Calculations on trigonal ZnTlSbBr<sub>6</sub> (space group P312, No. 149) (on the lattice of TlCdSbBr6) with DD-r²SCANH yield a calculated band gap of 4.0 eV.